r²SCAN predicts that an O atom (bonded to 2 In and 1 Ga; 3.99 Å from the defect) at an O vacancy holding one H (charge +1; as H on metal; the missing O was bonded to 1 Ga and 2 Zn; nearest metals Ga at 1.8 Å, Zn at 2.1 Å, Zn at 2.8 Å, In at 3.1 Å and Ga at 3.7 Å) in amorphous InGaZnO4 of low density (4.75 g/cm³) (remark: such values missed their lab check; a learned potential made the glass) has a ¹⁷O NMR quadrupolar coupling parameter C_Q of 4.19 MHz and an EFG asymmetry parameter η of 0.63.